According to r2SCAN, monoclinic BeMg2Te2Se (Cm) has an electron effective mass of 0.25 m_e.

At the r2SCAN level, a neutral N-on-Mo antisite in HfMoN2 (P-6m2) (32-atom cell) shows a density of states within about 0.4 eV of the Fermi level of 0.368 states/eV per atom.